First-principles data

TaPd2 (Immm, orthorhombic), As_Pd, 1/18 substitution by r2SCAN => lattice constant a 2.846 angstrom, b 3.901 angstrom, c-axis lattice parameter 8.418 angstrom, mean dopant-site bond length (CN = 12) 2.828 angstrom, relative variation of the volume per atom 0.266 %
laurionite-type SrHOI(010) slab, 8.4 Å thick film by r2SCAN+D3(BJ) => surface energy γ 0.56 J/m2
TiVO3 (R32, rhombohedral), Vac_O^{0} (site 2 of 2), 40 atoms per supercell by PBEsol => total spin moment per cell 0.000 μB, maximum local spin moment 1.503 μB
Sb3TeSe (P2/m, monoclinic) by r2SCAN => average volume per atom 30.6 Å³ per atom
Ca3LaNi8 (R3m), neutral Ca vacancy (next to 1 Ca, 3 La and 12 Ni), 36-atom cell, from the pure elements by HSE06 (remark: doubtful: it includes the strain energy of another functional's geometry) => formation energy E_f -0.20 eV
La3Ru (Pnma, orthorhombic), Zr_La (site 1 of 2), doped with 8.33% zirconium by HSE06 => DOS within ~0.4 eV of EF 0.923 states/eV per atom
Ba2BiInSe5 (Cmc2_1, orthorhombic), Ti_Bi, doped with 16.7% titanium by r2SCAN => total spin moment per cell 1 μB, maximum local spin moment 0.863 μB
Rb2TeO2F4 (C2/m, monoclinic) by SevenNet-l3i5 (machine-learned potential) => bulk modulus B0 16 GPa